Calculated properties

formula & space group & method & ⟨dNN⟩ (Pd site, 8-fold coordination) [Å] \\
\hline
Au3Pd5Sn8 & Pm & DFT-PBEsol & 2.746 \\